| Formula | Symmetry | Method | DOS near EF (about ±0.2 eV) [states/eV per atom] |
|---|---|---|---|
| TiNbSe₄ | P2/m, no. 10 | r²SCAN+rVV10 | 0.463 |
| W₂Mo₄RuIr | Pmmm, no. 47 | vdW-DF2 | 1.148 |